First-principles data

| Formula | Space group | Case | Functional | Result |
|---|---|---|---|---|
| Ni$_{5}$SiAs | P4/mmm | - | HSE06 | lowest Γ-point phonon frequency excluding acoustic modes (imaginary reported as negative) 142.4 cm⁻¹ |
| AgCuGa$_{2}$S$_{2}$Te$_{2}$ | C2 | - | r2SCAN | lowest Γ-point phonon frequency excluding acoustic modes (imaginary reported as negative) 33.42 cm⁻¹ |
| MnAu$_{4}$ intermetallic | I4/m | - | MACE-MPA-0 (machine-learned potential) | lowest Γ-point phonon frequency excluding acoustic modes (imaginary reported as negative) 55.08 cm⁻¹ |
| HgGa4Sb4Te | R3m | +1% uniaxial strain along [11-20] | PET-OMat-S (machine-learned potential) | lowest Γ-point phonon frequency excluding acoustic modes (imaginary reported as negative) 21.03 cm⁻¹ |
| Sr$_{2}$MgS$_{3}$ (strontium magnesium sulfide) | P$\bar{3}$m1 | - | PET-MAD-S 1.6 (machine-learned potential) | lowest Γ-point phonon frequency excluding acoustic modes (imaginary reported as negative) 91.85 cm⁻¹ |
| CdO (cadmium oxide) | R3m | uniaxial [0001] strain of +1% | PBEsol | lowest Γ-point phonon frequency excluding acoustic modes (imaginary reported as negative) 43.40 cm⁻¹ |
| Na$_{6}$OTe$_{2}$ | P$\bar{3}$m1 | - | r2SCAN+D4 | lowest Γ-point phonon frequency excluding acoustic modes (imaginary reported as negative) 42.50 cm⁻¹; average ε$_{∞}$ 4.330; polarization-averaged long-wavelength refractive index 2.081; double refraction (n$_{e}$ − n$_{o}$) 0.046 |
| KH$_{4}$WNS$_{4}$ | I$\bar{4}$ | - | r2SCAN+D3(BJ) | lowest Γ-point phonon frequency excluding acoustic modes (imaginary reported as negative) 43.99 cm⁻¹ |